{"formula": "clean Co(0001)", "case": "C atom (bonded to 3 H and Ga; one of 2 alike) of intact adsorbed GaMe3, adsorbate coverage of 1.19 per nm²", "xc": "r²SCAN on r²SCAN+rVV10 geometries", "remark": "at best metastable, as a reacted form is lower", "Bader atomic charge q(C) in the electronic ground state [e]": -0.43, "QTAIM charge of C in the presence of the core hole, including the hole's charge [e]": -1.22, "Bader electrons gained by the adsorbate upon core-hole creation (overestimates the charge transfer)": 0.50}
{"formula": "reaction Sc(Me-amd)3* → Sc(Me-amd)2* + Me-amd* on Sc/Si-terminated ScSi(010) (axes c < a < b)", "case": "Me-amd: N,N'-dimethylacetamidinate", "xc": "harmonic transition-state theory on r²SCAN+rVV10//rev-vdW-DF2", "remark": "the same calculation in rev-vdW-DF2 missed its lab check on barriers; DFT didn't follow the whole path", "log10 of the rate constant of the forward reaction in s⁻¹ at 200 °C": 2.9, "log10 of the rate constant of the forward reaction in s⁻¹ at 300 °C": 4.5, "log10 of the rate constant of the forward reaction in s⁻¹ at 400 °C": 5.6, "log10(k_rev/s⁻¹) at 300 °C, per site at unit coverages": -3.0, "log10 of the reactive sticking coefficient at 300 °C": 0.0}
{"formula": "aqueous-phase scission of the silicon–oxygen bond in Si(OSiH3)F2-OSiH3 (a molecular model for SiO2) by the F⁻ ion", "case": "extra explicit waters: 4, etchant: 1 M, mechanism: associative", "xc": "ωB97M-V/C-PCM//B3LYP-D4", "remark": "this method missed its lab check", "Gibbs free energy barrier at 25 °C (largest rise from the reactants or any preceding minimum) [kJ/mol]": 51.4, "log₁₀(k_TST/s⁻¹) per bond (25 °C, [etchant] = 1 M)": 3.8}
{"formula": "trinickel silicide (Ni3Si)", "sg": "#221", "case": "Cd(i)", "xc": "r²SCAN", "remark": "not checked against measurements; it pushes an atom of Ni off its site", "dissolution energy of Cd, referenced to bulk Cd [eV]": 5.40}
{"formula": "regular Hf-O bond in the near-interface region of HfO2 on the (001) surface of Si", "case": "1.7 Å into the amorphous HfO2 from interface 1, the upper (001) face of Si against HfO2, total charge 0, reaction: among the atoms of Hf-O + H2O, a step that breaks Si-O, Hf-O and O-H and forms Si-O, Si-O and O-H", "xc": "RPBE + transition-state theory with a kT/h prefactor", "remark": "one path at one site in one model; a more direct path may be much lower; more than one step, with one saddle converged; not checked against measurements", "log10 of the ZPE-corrected forward rate constant in s⁻¹ at 125 °C": -5.4, "log10 of the ZPE-corrected forward rate constant in s⁻¹ at 400 °C": 2.3}
{"formula": "amorphous SiO2 with 1.4 free OH per nm²", "case": "etch step (*O)3Si(OH) + HCl(g) → (*O)3SiCl + H2O(g) (HCl replacing OH), at the Si that starts bonded to O at 1.62, O at 1.64, O at 1.64 and O at 1.66 Å, whose 1.62 Å bond breaks, 1.45 nm² cell", "xc": "HSE06-D3(BJ)//r²SCAN+rVV10", "remark": "r2SCAN+rVV10 missed its lab check on barriers; one patch of a glass that a learned potential made; one site of one small amorphous model; other bonds change too; the surface is metastable, as it has a lower form", "E_act (adsorbed reactants → TS) [eV]": 1.29, "overall E_a (max. rise from any state to a later one, incl. desorption) [eV]": 1.29}
{"formula": "(001)-oriented monoclinic HfO2 after surface hydroxylation (7.6 × 10¹⁴ OH/cm² in bridging sites)", "case": "C atom (bonded to H, N and C; one of 2 alike) of intact adsorbed pyridine, adsorbate coverage of 0.95 per nm²", "xc": "r²SCAN ΔSCF on r²SCAN+rVV10 geometries", "remark": "not checked against measurements", "C 1s core-level shift relative to the C bonded to H, N and C in gas-phase pyridine [eV]": -0.25, "initial-state part of the C 1s shift (relative to C bonded to H, N and C in gaseous pyridine) [eV]": 1.00, "final-state (screening) part of the C 1s shift (relative to C bonded to H, N and C in gaseous pyridine) [eV]": -1.25}
{"formula": "the reaction Si3H8* → SiH3SiH2SiH2* + H* on Si-terminated IrSi(011) (axes b < a < c) precovered with 4.4 PF3 per nm²", "case": "1.57 nm² cell", "xc": "RPBE//rev-vdW-DF2", "reverse reaction barrier with respect to separately adsorbed products [eV]": 1.30, "E_a,app (from the gas-phase reactant) [eV]": 2.17}